DFT results

We ran r2SCAN with HSE06's shift on SiN glass (atomic ratio Si:N = 70:30, density 2.450 g/cm³) (remark: a learned potential made the glass; this method failed a lab check: refractive index) and found that its refractive index n at λ = 633 nm is 3.557.
When silicon-nitrogen-hydrogen glass (46 at.% Si, 40 at.% N and 14 at.% H, density 2.864 g/cm³) is calculated with r2SCAN+rVV10 (remark: a learned potential made the glass), the optical dielectric constant is 6.27 and the static dielectric constant ε0 is 10.2.
We ran HSE06 on interstitial F in amorphous Si4O5N2 (remark: this method failed its lab check in oxides; a learned potential made the glass; HSE06 spreads holes too much in silica; the carrier often lies away from the defect) and found that its σ[ε(0/-1)] over sites, level referenced to the VBM is 0.51 eV.
We ran r2SCAN+rVV10 on In0.38Zn0.36Ga0.26Ox glass (remark: a learned potential made the glass) and found that its mean Born charge of Ga is 2.90 e, its mean Born charge of In is 3.21 e, its mean Born charge of O is -2.08 e and its mean Born charge of Zn is 2.12 e.